Computed values

DFT (PBEsol) predicts that intermetallic Y5ZrZn6 (Immm) has a calculated bandgap of 0.00 eV.
hybrid DFT (HSE06) gives intermetallic CrPt2Ag (P4/mmm) a density of states N(E) averaged over approximately EF ± 0.4 eV of 0.349 states/eV per atom and a maximum atom-resolved spin moment of 3.324 μB.
DFT (PBEsol) gives intermetallic Ta2W4Mo (R-3m) (+2.4% uniaxial strain parallel to [0001]) a volume of 16.3 Å3/atom.
DFT (PBEsol) gives intermetallic Hf8Ru3Au (P4/mmm) a density of states N(E) averaged over approximately EF ± 0.4 eV of 0.842 states/eV per atom, a Voigt–Reuss–Hill shear modulus of 76.45 GPa, an isotropic Young's modulus in the Voigt–Reuss–Hill (VRH) scheme of 197.4 GPa, a single-crystal elastic constant C11 of 286.6 GPa, a single-crystal elastic constant C13 of 113.3 GPa and a single-crystal elastic constant C33 of 216.0 GPa.